First-principles data

When monoclinic TiGa2Sn2 [P2, #3] is calculated with DFT (r2SCAN), the calculated bandgap energy is 0.00 eV. We ran DFT (r2SCAN) on monoclinic Ca3MoO5 [P21/c, #14] (remark: the magnetic order is undecided) and found that its maximum local magnetic moment is 1.03 μB, its volume magnetization μ_0M is 0.00 T and its energy change from FM to the most stable non-FM ordering is -1 meV per magnetic atom.